Formula  Space group  Theory  Result
K2TiHF7  #11  r²SCAN  Fröhlich coupling constant α for holes 30.0; mean polar LO phonon energy 36 meV
Na5VO5  #57  r²SCAN  Fröhlich coupling constant α for holes 21.0; mean polar LO phonon energy 48 meV
Cs2GeSe4  #12  r2SCAN+rVV10 and r2SCAN  Fröhlich coupling constant α for holes 2.98; hole-polaron binding energy Eb 43 meV; mean polar LO phonon energy 14 meV
Cs3CdH5  #140  r²SCAN  Fröhlich coupling constant α for holes 3.50; hole-polaron binding energy Eb 191 meV; polaron effective mass mp* (holes) 1.9 m_0; mean polar LO phonon energy 52 meV